With LDA, we obtain for Na₂CdGeSe₂S₂ (space group C2, #5) (remark: doubtful: it includes the strain energy of another functional's geometry) an energy of mixing from Na2CdGeSe4 and Na2CdGeS4 in the I-42m structure of 4.067 meV/atom.